Compound  System  Method  Remark  Mean initial-state O 1s binding-energy shift (relative to the same atoms without the defect) [eV]
amorphous indium gallium zinc oxide with an atomic ratio of In:Ga:Zn = 4:1:1  12 O atoms (those within 4 Å of the defect) at an O vacancy (charge +2; the missing O was bonded to 4 In; nearest metals In at 2.0 Å, In at 2.6 Å, In at 2.6 Å, In at 2.7 Å and In at 3.6 Å)  DFT (r2SCAN)  not checked against measurements; a learned potential made the glass; includes a lasting rearrangement of the glass; without the cell's charged background, about 0.2 eV higher per unit of positive charge  0.03